Crystal  Case  Method  Shortest Bi–Pb bond length, q = -1 [Å]  off-center displacement of Bi (charge state -1) [Å]
galena (PbS)  bismuth replacing sulfur  r²SCAN+rVV10  3.05  0.01